GGA-PBEsol predicts that In_Sn in a sheet of tin platinum selenide SnPt2Se6 (1 in every 4 substituted) has a work function φ of 5.77 eV.
r²SCAN predicts that the (11-20) surface of PdNi5 [P-6m2] (7.6 Å film) has a work function φ of 4.35 eV.
HSE gives a (010)-oriented surface of tantalum arsenide TaAs2 [C2/m, #12] (6.7 Å thick layer) (remark: doubtful) a work function φ of 4.79 eV.
GGA-PBEsol gives a (110)-oriented film of La-Y-In compound LaY3In2 (~9 Å thick ({10-10} of the parent hexagonal lattice)) a work function φ of 3.52 eV.